[PBEsol+SOC] SnCo3Nb2(10-10) surface (P63/mmc), 4.3 Å slab (remark: doubtful: it includes the strain energy of another functional's geometry): surface energy = 2.87 J/m²
[r2SCAN meta-GGA] Al4CuTi5(101) surface (P4/mmm), 11.1 Å slab: surface energy = 2.21 J/m²
[r2SCAN+SOC] Au5Pt(010) surface (Cmmm), 17.9 Å slab: surface energy = 1.17 J/m²
[HSEsol] CaZnSn (Pnma), (001) surface, 15.9 Å film (remark: doubtful: it includes the strain energy of another functional's geometry): surface energy = 0.93 J/m²
[DFT (PBEsol)] TiCu2Al (Fm-3m), (110) surface, 6.3 Å film: surface energy = 2.01 J/m²
[rMS-RPBEl] Zn2AuLa3(110) surface (P4/mmm), 10.5 Å slab (remark: doubtful: it includes the strain energy of another functional's geometry): surface energy = 0.76 J/m²
[HSE06 hybrid DFT] ordered AlP0.2As0.2Sb0.6(11-20) surface (R3m), 4.2 Å slab: surface energy = 0.51 J/m²
[HISS] ordered InP0.8As0.2(11-20) surface (R-3m), 3.9 Å slab (remark: doubtful: it includes the strain energy of another functional's geometry): surface energy = 0.45 J/m²